DFT results

TiSTe (space group P3m1), two-dimensional (2D) nanosheet, layer count 3; r2SCAN+D3(BJ); cleaving energy: 0.42 J/m²